First-principles data

Within PBEsol, the (111) surface of Pt2Al3Si in Pn-3m is found to have a work function of 4.5 eV.

tenorite (cupric oxide) was studied in HSE06, where its theoretical band gap equals 2.6 eV.

FeSe₂ (iron diselenide) in I-42d was studied in r2SCAN, where its density equals 4.78 g/cm³, its energy above competing phases equals 231 meV/atom, its cohesive energy equals 3.33 eV/atom and its states at Fermi level equals 0.71 per eV per atom. When FeSe2 (ferroselite, Pnnm) is measured, the density is 7.139 g/cm³ (calculated from measured cell, X-ray).

In₂Ca₂SrN₄ in P2₁/m was studied in r2SCAN, where its formation energy equals -0.7 eV/atom.

Within r2SCAN+rVV10, ZrSe₂S(10-2) surface in P2₁/m is found to have a surface energy of 0.3 J/m2.

Within r2SCAN, Cr₆Ca₁₀BO₂₆(001) surface in P-1 (remark: perhaps lowered by a distortion) is found to have a surface energy of 0.6 J/m2.

ZrRhSbSe₅ in P6₃mc was studied in r2SCAN+rVV10 (remark: the magnetic order is undecided), where its magnetic moment equals 0.0 μB/atom.

Within r2SCAN, TiGe₂ (titanium digermanide) in Cmcm (no spin) is found to have a density of 6.65 g/cm³, a cohesive energy of 4.55 eV/atom and a states at Fermi level of 0.261 per eV per atom. Experimentally, TiGe2 (TiSi2 type, Fddd) has a density of 6.69 g/cm³ (X-ray).

NiHgNa₄O₃ in P4/mmm was studied in r2SCAN, where its theoretical band gap equals 0.1 eV.

Within r2SCAN+rVV10, chalcopyrite GaInAs₂ is found to have a bulk modulus of 67 GPa.

PtCuLa₄Ba₂O₁₀ in Cmmm was studied in r2SCAN+U, where its density equals 7.42 g/cm³ and its energy above competing phases equals 0 meV/atom.

YSm₂LiTe₅ in Immm was studied in r2SCAN, where its volume equals 38 Å³/atom.

Within r2SCAN+U, Fe₂BiAsO₆ in Cmc2₁ is found to have a volume of 13 Å³/atom.

Pd₂Ni in Immm (double counting: fixed, bands: pbesol, kelvin: 600) was studied in PBEsol+DMFT at 600 K with a fixed double counting, paramagnetic, where its paramagnet's gap by DMFT equals 0.0 eV, its mass enhancement by DMFT equals 2.00, its electronic heat capacity coefficient γ by DMFT, per formula unit equals 33.8 mJ/(mol K²), its paramagnet's largest lasting local moment along one axis by DMFT equals 0.70 μB and its largest instantaneous local moment along one axis by DMFT equals 1.07 μB.

Within r2SCAN+rVV10, Hg₂Cu₂SiSe₅ in P2₁2₁2 (no spin) is found to have a density of 6.78 g/cm³ and a cohesive energy of 3.12 eV/atom.

VMn3Pd2 in Cmmm was studied in r2SCAN, where its volume equals 15 Å³/atom.